Computed values

Task: estimate the PET-OMat-S (machine-learned potential) result for FeCoPd4Ni10 [C2/m, #12] (+1% uniaxial deformation along [010]).
Answer: ΔE vs. the undeformed cell 0.706 meV/atom and stress along the uniaxial loading direction (positive for tension) 1.864 GPa

Task: estimate the LDA result for TaP [I41md] (-2% uniaxial strain along [001]).
Answer: ΔE vs. the undeformed cell 4.603 meV/atom and stress along the uniaxial loading direction (positive for tension) -4.556 GPa

Task: estimate the LDA result for Cs3RbOI2 [Immm] (-1% biaxial strain in the (001) plane).
Answer: ΔE vs. the undeformed cell 1.044 meV/atom and mean in-plane stress (negative in compression) -0.388 GPa

Q: What does MEAM (force field) give for CoMn [P3m1, #156] (-1.2% biaxial strain parallel to (10-10))?
A: The ΔE vs. the undeformed cell is 2.763 meV/atom and the mean in-plane stress (negative in compression) is -3.234 GPa.

Task: estimate the r2SCAN result for chalcopyrite copper gallium disulfide (-3% strain along the [110] axis, no transverse cell relaxation) (remark: doubtful: two programs disagree under PBEsol).
Answer: ΔE vs. the undeformed cell 8.259 meV/atom

Q: What does r2SCAN give for RhNiAgIn3 [Amm2, #38] (+2% equibiaxial strain in (001), other strain components zero) (remark: doubtful)?
A: The ΔE vs. the undeformed cell is 10.98 meV/atom.

Q: What does PET-OMAD-S (machine-learned potential) give for BaSr3SeTe3 [Amm2, #38] (-1% biaxial strain parallel to (010))?
A: The ΔE vs. the undeformed cell is 2.185 meV/atom and the mean in-plane stress (negative in compression) is -0.999 GPa.

Q: What does CHGNet 0.3.0 (machine-learned potential) give for Ru3Ni [Pmm2, #25] (+1.5% equibiaxial strain in (001), other strain components zero)?
A: The ΔE vs. the undeformed cell is 9.992 meV/atom and the mean in-plane stress (negative in compression) is 7.988 GPa.